Simulation summary

[r2SCAN] substitutional N_Si near the interface of SiO2 with an Si(001) substrate, 1.5 Å into the Si from interface 2, at a site bonded to 2 O + 2 Si, Fermi level at the VBM of Si, against N2 molecules and Si (remark: one site in one model; includes a wider rearrangement of the stack; its rebonding leaves an atom further out short of a bond; not checked against measurements): formation energy (q = +1) = 2.27 eV, formation energy (q = 0) = 2.02 eV
[RPBE] single W adatom on Ta(110) with Pt in a quarter of its top layer (remark: the same calculation in r2SCAN+rVV10 missed its lab check on metal adatoms; the added element's arrangement is assumed): adatom binding energy relative to the free atom (negative = bound) = -5.936 eV
[r²SCAN on r²SCAN+rVV10 geometries] hydroxyl-covered monoclinic ZrO2(-111) with a bridging OH density of 4.5 × 10¹⁴ cm⁻², C atom (in C16H41HfN4; bonded to 2 H, N and C; one of 8 alike) of reacted Hf(NEt2)4 (turned into C16H41HfN4 (with H from the slab, on O)), coverage 0.56 × 10¹⁴ cm⁻² (remark: other products may be lower): net Bader charge of the carbon atom in the ground state = 0.39 e, C Bader charge (core-hole state, incl. hole charge) = -0.74 e, increase in the adsorbate's Bader electron population with the core hole (an overestimate of the charge transfer) = 0.07, initial-state ΔBE(C 1s) range across like atoms (max − min) = 0.77 eV
[r²SCAN ΔSCF on r²SCAN+rVV10 geometries] pristine Co(0001), surface Co atom (bonded to 9 Co, and to W of the adsorbate; 0.1 Å below the adsorbate-free surface's top heavy atom) beside the adsorbed product of the step WCl5 → WCl4* + Cl*, coverage 1.19 × 10¹⁴ cm⁻² (remark: its lab check passed, but had no case like this; the program warned about the relaxation's electronic state; its calibration, in a metal, may not carry over; the product may have lower forms; about the mean of a spin-split line): binding energy of the Co 2p3/2 photoemission line (zero at the Fermi level, calibrated using one measured line) = 778.67 eV
[harmonic transition-state theory on optB88-vdW//rev-vdW-DF2] the reaction H2O2* → 2 OH* on Mo(110) precovered with 2.3 (EtCp) per nm², 1.75 nm² cell (remark: the same calculation in rev-vdW-DF2 missed its lab check on clean surfaces' barriers; any barrier to entering the layer is left out; no saddle, as the path falls straight to the products): common logarithm of the reaction probability per surface collision from the gas phase at 300 °C, layer blocking not included = 0.0
[HSE06-D3(BJ)//r²SCAN+rVV10] β-Si3N4(0001) with mixed NH2 (6.0 per nm²) and NH (6.0 per nm²) termination, reaction N-H* + Ni(acac)2 → N-Ni(acac)* + Hacac (first ligand exchange), cell cross-section 1.50 nm² parallel to the surface (remark: not checked against measurements): adsorption energy before reaction (negative if bound) = -1.61 eV, energy change on going from the separated reactants to the separated products = 0.64 eV, reaction energy for the lowest-energy site found, between separated reactants and separated products = -0.37 eV, ΔE_rxn from the separated reactants to the adsorbed products, prior to desorption = -0.20 eV, ΔE_des of the gaseous product = 0.83 eV
[r²SCAN+rVV10] α-cristobalite SiO2(101) with 4.9 single silanols per nm², reaction O-AlMe2* + O3 → O-AlMe(OOOMe)* (oxidant's insertion; following O-H* + AlMe3 → O-AlMe2* + CH4; the grafted Al is bonded to one O and one OH of the surface), 1.63 nm² cell (remark: the surface has already gained unpaired spins): ΔE_ZPE of the intrinsic activation barrier (adsorbed state → TS) = 0.01 eV, ZPE(adsorbed state before reaction) − ZPE(separated reactants) = -0.05 eV
[LAK on r²SCAN geometries] GaAs (F-43m) with Zr on 6.25% of the Ga sites (1.4×10²¹ cm⁻³), periodic array of neutral dopants, at the undoped r2SCAN lattice, no spin-orbit coupling (remark: not checked against measurements): calculated mean in-gap impurity-band position ⟨EIB⟩ − E_VBM (majority spin) = 1.41 eV, calculated offset from the valence band maximum to the bottom of the majority-spin in-gap dopant band = 1.19 eV, calculated top of the majority-spin in-gap impurity band relative to the VBM = 1.54 eV, filling fraction of the dopant-induced majority-spin band in the gap = 50 %, fraction of the majority-spin in-gap impurity band localized on Zr = 70 %, weight of the majority-spin in-gap impurity band on the neighbors of Zr = 4 %
[RPBE on r²SCAN geometries] Ni2Si [Pnma], Li on Ni's site, the lowest of the inequivalent sites, rich limits set by the pure elements or spontaneous vacancies, ignoring other compounds (remark: not checked against measurements): dissolution energy of Li from bulk Li (Ni-rich) = 0.35 eV, dissolution energy of Li from bulk Li (Si-rich) = -0.42 eV
[PBE0-D3(BJ)//ωB97X-D3(BJ)] gaseous MnCp(CO)2(NH3)⁻, doublet, in loosely held pieces, anion of: amminedicarbonyl(cyclopentadienyl)manganese (remark: the quartet is spin-contaminated, so the true gap may differ much): quartet–doublet electronic energy gap (EQ − ED) = 0.58 eV
[LC-ωPBE-D3(BJ)/SMD//B3LYP-D4] the aqueous cleavage of the Si-N bond of Si(OH)3-NHSiH3 (a cluster model of silicon nitride) by H3PO4, 6 further explicit waters, etchant at 1 mol/L, associative path (remark: this method missed its lab check; the change with temperature is unreliable; ωB97M-V's Si-N barriers are far below those from measured etch rates): log₁₀(k_TST/s⁻¹) per bond (80 °C, [etchant] = 1 M) = 5.5, log₁₀(k_TST/s⁻¹) per bond (160 °C, [etchant] = 1 M) = 4.9
[HSE06] near-interface Al vacancy in Al2O3/Al0.25Ga0.75N(0001), interface 1: Ga-polar Al0.25Ga0.75N(0001) against Al2O3, site 3.4 Å into Al0.25Ga0.75N with 4 N neighbours (remark: one site in one model; this method missed its lab check): optical (vertical) defect level for charge -1 → -2, referenced to the valence band edge of Al0.25Ga0.75N = 2.60 eV, E(q = -2, geometry of q = -1) − E(q = -2, relaxed geometry) = 0.73 eV, optical (vertical) defect level for charge -2 → -1, referenced to the valence band edge of Al0.25Ga0.75N = 1.26 eV, E(q = -1, geometry of q = -2) − E(q = -1, relaxed geometry) = 0.62 eV, offset ΔQ of the potential energy minima in the configuration coordinate diagram, -1/-2 = 1.8 amu^½ Å
[r2SCAN] cubic indium arsenide [F-43m, #216], decohesion between adjacent (111) planes, cleavage between adjacent In and As planes spaced 2.65 Å apart (remark: on a k-mesh that may miss the band edges): calculated bandgap at a rigid opening displacement of 1.4 Å = 0.00 eV, calculated bandgap at a rigid opening displacement of 1.9 Å = 0.00 eV, calculated bandgap at a rigid opening displacement of 2.6 Å = 0.00 eV, calculated bandgap at a rigid opening displacement of 3.6 Å = 0.00 eV
[r²SCAN + T-matrix and Boltzmann transport] bixbyite indium oxide [Ia-3, #206], point defect Ni_i, defect charge +4, carrier-phonon scattering not included (remark: this method missed its lab check on dopants that give free carriers; the defect's scattering is probably a little low): lattice thermal conductivity at 300 K for a defect concentration of 1 × 10¹⁷ cm⁻³ = 13.4 W m⁻¹ K⁻¹, phononic thermal conductivity at 300 K with 1 × 10¹⁸ defects per cubic centimeter = 13.3 W m⁻¹ K⁻¹, lattice thermal conductivity at 300 K for a defect concentration of 1 × 10¹⁹ cm⁻³ = 12.0 W m⁻¹ K⁻¹, lattice thermal conductivity (LTC) with 1 × 10^20 defects/cm^3 at T = 300 K = 7.80 W m⁻¹ K⁻¹
[rev-vdW-DF2//r²SCAN+rVV10] CF4 adsorbed on bare AlN(10-10), coverage 1.08 per nm², intact (remark: not checked against measurements): adsorption energy, negative when adsorption is favourable = -0.24 eV
[HISS] monoclinic hafnium oxide, v_O-Sr_Hf pair, on O bonded to 3 Hf at 2.08 Å on average, magnetization 0 μB per cell at charge 0 and 1 μB per cell at charge -1 (remark: from an extrapolated curve; such barriers missed their lab check, and real ones can be far lower): classical electron trapping barrier from configuration-coordinate potential energy curves, defect charge 0 before capture = 0.00 eV
[PBEsol] orthorhombic ScPtGa intermetallic [Pnma, #62] (remark: not checked against measurements): ballistic conductance per unit area across the (001) plane = 0.390 ×10¹⁵ S/m², ballistic conductance per unit area across the (100) plane = 0.669 ×10¹⁵ S/m², ballistic conductance per unit area across the (010) plane = 0.544 ×10¹⁵ S/m², ballistic conductance per unit area across the (110) plane = 0.631 ×10¹⁵ S/m², ballistic conductance per unit area across the (101) plane = 0.612 ×10¹⁵ S/m², ballistic conductance per unit area across the (011) plane = 0.516 ×10¹⁵ S/m²
[r2SCAN] Pca2₁ ZrO2:N (3.12% anion-site substitution, 1.56% of O sites vacant for charge compensation), biaxially strained (0%) (001) film, Zr32O61N2 cell, single-domain reversal with O anions crossing the cation planes, through the Pbcm structure (remark: not checked against measurements): ΔEsw (switching barrier) = 160.1 meV per formula unit, reaction energy of polarization switching, E_final − E_initial, without dopant rearrangement = 18.3 meV per formula unit, spontaneous polarization Ps (half the switched charge along c) = 67.5 μC/cm²
[r2SCAN] a-InZnO (In:Zn = 5:1), O atom (neighbours Zn at 1.97 Å (which has 4 O), In at 2.12 Å (6 O), In at 2.21 Å (6 O), In at 2.29 Å (3 O); 3.16 Å from the defect) at an O vacancy (charge 0; the missing O was bonded to 3 In; nearest metals In at 1.6 Å, In at 1.9 Å, In at 2.1 Å, In at 3.6 Å and In at 3.6 Å) (remark: such values missed their lab check; a learned potential made the glass; the sign means little, as η is near 1): nuclear quadrupole coupling constant C_Q of ¹⁷O = 2.02 MHz, EFG asymmetry parameter η = 0.98
[transition-state theory on RPBE//r²SCAN+rVV10] amorphous InGaZnO4 with 6.9 OH/nm², reaction O-SiH2I* + H2O → O-SiH2(OH)* + HI (co-reactant's ligand exchange; following O-H* + SiH2I2 → O-SiH2I* + HI; the grafted Si is bonded to one O of the surface), cell cross-section 1.16 nm² parallel to the surface (remark: r2SCAN+rVV10 missed its lab check on barriers; a higher saddle may lie on the way; a lower path may exist; one patch of a glass that a learned potential made): log10 of the number of barrier crossings per second per free site from the gas at 1 Torr, 200 °C = -4.0, log10 of the number of barrier crossings per second per free site from the gas at 1 Torr, 300 °C = -3.1, log10 of the number of barrier crossings per second per free site from the gas at 1 Torr, 400 °C = -2.5
[LAK on r²SCAN geometries] gallium-doped Si3Ge (P-4m2) containing 2.5×10²⁰ cm⁻³ of substitutional Ga_Si (0.694% of that sublattice), ordered alloy, periodic neutral dopants, 2Si+2Ge neighbor site, undoped r2SCAN lattice parameters, site sym. mm2, w/o SOC (remark: not checked against measurements; another form is close in energy, and other methods may prefer it): hole Fermi energy (Ev − EF) with the acceptors replaced by host atoms and their holes compensated by jellium = 0.143 eV
[r2SCAN] cubic hafnium nitride [Fm-3m, #225], substitutional Pd on the Hf site at the coherent (111) twin boundary with the mirror plane on the cation layer: Bader charge of Pd at the site nearest the fault plane = -0.04 e, dNN(Pd), site closest to fault plane = 2.237 angstrom, net atomic charge of Pd from Bader analysis, far from the fault = 0.02 e, nearest-neighbor distance of Pd far from the fault = 2.138 angstrom, ΔV_rel at a site remote from the fault plane = 3.8 Å3
[LAK on r²SCAN geometries] amorphous In-Ga-Zn-O (In:Ga:Zn = 3:1:1), In atom (bonded to 5 O; 3.57 Å from the defect) at an O vacancy holding two H (charge 0; as two H on metals; the missing O was bonded to 1 In and 2 Ga; nearest metals Ga at 2.0 Å, Ga at 2.2 Å, In at 2.7 Å, In at 3.4 Å and In at 3.6 Å) (remark: such values missed their lab check, which had only other elements; a learned potential made the glass): quadrupole coupling constant C_Q of ¹¹⁵In = 85 MHz
[r²SCAN on HSE06 geometries] zincblende SiGe, P_Si-P_Ge pair, an ordered alloy, charge +1, spin 1/2, about C3v symmetry, nucleus: Ge with 4 Si at 2.40 Å, 6.19 Å from the atom with the most spin, mean of 3 alike: atomic spin population (Voronoi partitioning) = 0.015 electrons